DFT results

NaAlO2 (space group Pna21) / r²SCAN / theoretical density: 2.77 g/cc / energy above the convex hull of competing phases: -107 meV per atom / atomization energy per atom: 5.40 eV per atom; vs experimental value: density = 2.693 g/cm³ (β)
B2 cobalt aluminide / r²SCAN / cell volume per atom: 11.4 A^3/atom
Mg3WO6 (space group R-3), compare: mixture / RPBE / volume calculated with the RPBE functional: 11.56 A^3/atom / energy of formation E_f at the RPBE level: -2.357 eV per atom
Co2 Ni1 (space group P-3m1) / r²SCAN / net spin moment: 1.44 μ_B/atom
Li2La8Si6O24(O2) (space group P3) / HSE06 / calculated E_g: 4.63 eV
As1 La1 Se4 Sr4 (310) (space group I4/m) / r2SCAN+rVV10 / surface energy: 0.56 J/m2
C15 Sc6 Ti10 (space group Im-3m) / r²SCAN (remark: the magnetic order is undecided) / net spin moment: 0.03 μ_B/atom
Ir1 Li1 Ni16 O18 (space group P-31m) / r2SCAN+U / theoretical density: 7.11 g/cc / energy above the convex hull of competing phases: 52 meV per atom
Al20 As19 Ga3 S20 Zn18 (space group Cm) / r2SCANh / calculated electronic band gap E_g with SOC included: 0.92 eV / theoretical density: 3.87 g/cc / energy above the convex hull of competing phases: 57 meV per atom
Gd1 S3 Si1 (space group R-3) / r²SCAN (remark: the magnetic order is undecided) / maximum on-site magnetic moment: 6.98 μB / magnetization: 0.65 T / energy by which FM order is favored over the best competing order: 0.0 meV per magnetic atom
Ni3Ru2Al6 (space group P-3m1), (11-20) surface, no spin / r²SCAN / surface energy: 2.08 J/m2
Ge2 Mn7 Rb1 (space group Cmcm) / r²SCAN / formation energy from the elements: -0.06 eV per atom
Ru4 S7 Se1 (space group R-3) / HSE06 / calculated E_g: 1.60 eV
RaRu(SO4)2 (space group P-3) / HSE06 / formation energy from the elements: -1.67 eV per atom
Ni1 Si1 Zn1 (331) (space group F-43m), no spin / r²SCAN / surface energy: 1.40 J/m2
Cs2RbMg3F9 (space group R-3m) / r2SCAN+rVV10 / rigidity modulus: 28 GPa / elastic modulus (E): 72 GPa
barium cyanamide (space group R3c) / r²SCAN / cell volume per atom: 19.8 A^3/atom
K2 Mg6 N4 P6 S1 Sr1 Th4 (space group I4/mmm) / r2SCAN+rVV10 / cell volume per atom: 21.4 A^3/atom
AuScHf2N2 (space group P63/mmc) / LDA / incompressibility: 211 GPa
Bi3 K4 O12 Sb1 (space group R3) / HSE06 / calculated E_g: 2.98 eV
ZnBe4Se5 (space group C2), Li on Be's site / r2SCAN+rVV10, against HSE06's band edges / min(E_T − E_V, E_C − E_T) for the deepest defect level: 0.44 eV / dopant acceptor ionization energy E_A − E_V: 0.44 eV
Al1 Cd2 O6 Ta1 (space group R-3) / r²SCAN / rigidity modulus: 97 GPa / elastic modulus (E): 252 GPa
Cd1 S1 Te4 Zn4 (space group Imm2) / r2SCAN+rVV10 / theoretical density: 5.56 g/cc / energy above the convex hull of competing phases: 28 meV per atom / atomization energy per atom: 2.71 eV per atom
Mg2 S1 Se7 Sn3 (100) (space group P2_13) / r2SCAN+rVV10 / ionization energy: 6.04 eV
Bi5 Pt3 Se1 (space group P31m) / r2SCAN+D4 / formation energy from the elements: -0.27 eV per atom
Hf4 N8 Sc1 Ti2 (space group C2/m) / r²SCAN / net spin moment: 0.00 μ_B/atom
iron monoaluminide (space group Imma) / r²SCAN / theoretical density: 5.40 g/cc / atomization energy per atom: 4.37 eV per atom / Fermi-level density of states: 0.409 per eV per atom; vs experimental value: FeAl (Pm-3m): density = 5.6 g/cm³
Sr6Cd2As2Te5 (space group R-3m) / r2SCAN+rVV10 / formation energy from the elements: -1.61 eV per atom
SiS2 (space group Fdd2) / HSE06 / calculated E_g: 4.13 eV
LiRuAl2 (space group P4/mmm) / r²SCAN / theoretical density: 4.82 g/cc / atomization energy per atom: 4.29 eV per atom / Fermi-level density of states: 0.233 per eV per atom
Ni2GaGe3 (space group P-4m2) / r²SCAN / net spin moment: 0.00 μ_B/atom
As3 Ca1 K1 Na1 Ta1 (space group Pnma) / a learned potential, on slabs that it relaxed and DFT didn't / ⟨γ⟩_Wulff (MLIP-relaxed slabs, not DFT-relaxed): 0.56 J/m2 / area fraction of the dominant facet family in the Wulff shape (MLIP-relaxed slabs, no DFT relaxation): 27 % / equilibrium morphology flatness from MLFF-optimised slabs without DFT re-optimisation: 1.77 / elongation of the Wulff polyhedron based on surface slabs relaxed by a machine-learned force field instead of DFT: 1.18 / equilibrium morphology sphericity (slabs optimised by ML potential, not by DFT): 0.88